Simulation summary

Cd3HgTe4 (Pm) was studied in DFT-PBE, where its distance from cadmium to the closest atom in its first coordination shell equals 2.854 Å and its longest center-to-vertex distance in the Cd coordination polyhedron equals 2.864 Å.

Within r2SCAN+D3(BJ), Cu2CdSnO4 (I4mm) (at 15 GPa) (remark: doubtful) is found to have a distance from cadmium to the closest atom in its first coordination shell of 2.366 Å and a longest center-to-vertex distance in the Cd coordination polyhedron of 2.366 Å.

Pt3Cd3Ga2 (Pmm2) (at 16 GPa) was studied in DFT-PBEsol (remark: doubtful), where its distance from cadmium to the closest atom in its first coordination shell equals 2.714 Å.

CdZnS2 (Pm) was studied in DFT-PBEsol, where its distance from cadmium to the closest atom in its first coordination shell equals 2.470 Å and its longest center-to-vertex distance in the Cd coordination polyhedron equals 2.534 Å.

Within DFT-PBEsol, CdMnS2 (Cm) is found to have a distance from cadmium to the closest atom in its first coordination shell of 2.522 Å and a longest center-to-vertex distance in the Cd coordination polyhedron of 2.540 Å.

Within DFT-r2SCAN, ordered CdS0.5Te0.5 (Cm) is found to have a distance from cadmium to the closest atom in its first coordination shell of 2.532 Å and a longest center-to-vertex distance in the Cd coordination polyhedron of 2.848 Å.

CdZn2SSe2 (Cm) was studied in DFT-PBE, where its distance from cadmium to the closest atom in its first coordination shell equals 2.566 Å and its longest center-to-vertex distance in the Cd coordination polyhedron equals 2.668 Å.